Simulation summary

1. HgSn2 in I4/mmm, no. 139: r²SCAN+rVV10 formation enthalpy 0.15 eV/atom
2. Li2Ge4Te5 in P-3m1: r²SCAN+rVV10 formation enthalpy -0.29 eV/atom
3. Cd6O20TeTi6 in P1, no. 1: DFT (r2SCAN) V/N 12.1 Å³/atom
4. Lu5YCu4 in P4/mmm: DFT (r2SCAN) frequency of the lowest-lying optical mode 35 cm⁻¹, frequency of the highest optical mode at q = 0 neglecting LO–TO splitting 138 cm⁻¹, frequency ω for in-phase motion of yttrium and its periodic copies 87 cm⁻¹
5. Rb2LiAlH6 in Fm-3m: rev-vdW-DF2 net magnetic moment μ 0.00 μ_B/atom
6. CCuSc2 in P6_3/mmc, no. 194: DFT (PBE) V/N 16.0 Å³/atom
7. AuGa2Li2 in R-3m, no. 166: DFT (r2SCAN) formation enthalpy -0.45 eV/atom
8. PaRhSn in F-43m: DFT (PBEsol) ρ 10.89 g/cc